First-principles data

L12 Ag3In, +0.5% uniaxial strain along [111] by WC (remark: doubtful: the k-mesh, or the interpolation on it, may be too coarse; without LO-TO splitting) → ω_max(Γ) 166 cm-1
LaScPd2Ga2 in P-3m1, no. 164 by MACE-MPA-0 (machine-learned potential) (remark: without LO-TO splitting) → ω_max(Γ) 197 cm-1